TiPd2 [I4/mmm] | AM05 (remark: without LO-TO splitting) | highest Γ-point phonon frequency 213 cm^-1
ordered Hg0.2Zn0.8S [I-4] | DFT (LDA) (remark: doubtful: it includes the strain energy of another functional's geometry) | heat of formation -0.8 eV per atom
Ta2NbWRu2 [Cmmm], under 10 GPa pressure | DFT-PBEsol | V/N 15 Å^3/atom
La3Zn2Ga [P4/mmm], +0.75% equibiaxial strain in (100) | DFT-r2SCAN | N(E) within ~0.2 eV of EF 1.027 states/eV per atom | elastic strain energy 0.564 meV atom⁻¹ | average in-plane stress (σxx + σyy)/2 (tensile > 0) 0.487 GPa
GeSi2 [P-3m1], (0001) plane strained biaxially by +3%, remaining dimensions unchanged | DFT-PBEsol | calculated direct band gap 0.559 eV
Mg2Cd5Se7 [R3m] | DFT-HSE06 | calculated bandgap 1.8 eV
TaAsO5 [P4/n] | DFT-PBEsol | GH 62.98 GPa | Young's modulus (Voigt–Reuss–Hill average) 145.4 GPa | elastic stiffness coefficient c11 187.7 GPa | elastic stiffness coefficient c12 -39.68 GPa | elastic stiffness coefficient c13 41.32 GPa | elastic stiffness coefficient c44 52.87 GPa
BaAuZn2 [R-3m] | HISS+SOC | N(E) within ~0.2 eV of EF 0.457 states/eV per atom | mean Fermi speed 6.469 10⁵ m/s